a-HfO2 with an OH site density of 6.7 sites/nm², reaction Hf(NMe2)4 → HfC8H24N4(H)* (in which the surface's O-H bond parts, with what it took from the surface in brackets; Hf(NMe2)4 = tetrakis(dimethylamido)hafnium) at a full inhibitor layer of methoxytrimethylsilane (bound by SiMe3(OMe) + H* → SiC3H9* + CH4O; 2.5 per nm²), 1.19 nm² supercell by r²SCAN+rVV10 (remark: an unconfirmed saddle; one patch of a glass that a learned potential made) → reacting N-H distance at the transition state 1.36 Å, reacting O-H distance at the transition state 1.17 Å